Computed values

single adatom of Mo on a one-layer-thick WSe$_2$ sheet by r2SCAN+rVV10 -> nearest-neighbor Se distance at the lowest-energy site 2.84 Å, height above the topmost atom of the clean surface at the most stable adsorption site 2.11 Å, q$_{Bader}$ at the most stable adsorption site 0.34 e, abs(m$_s$) of the adatom from Hirshfeld partitioning, lowest-energy adsorption site 5.02 μ_B